Calculations on P42/nmc-phase ZrO2 whose cation sites are 6.25% La and whose anion sites are 3.12% H (zero pressure, one Zr30La2O62H2 SQS) with r²SCAN+rVV10 yield an effective coordination of H atoms of 2.8 and an average bond length lav of H of 2.135 Å.
Calculations on monoclinic (P21/c) HfO2 with Sc on 3.12% of cation sites and H on 1.56% of anion sites (zero pressure, one Hf31ScO63H SQS) with r²SCAN+rVV10 yield an effective coordination of H atoms of 2.9 and an average bond length lav of H of 2.124 Å.